First-principles data

- Ag2ZnPbTe4 (space group I-42m), at a pressure of 4 GPa: r2SCAN (remark: without LO-TO splitting) highest optical phonon frequency at Γ 207 cm-1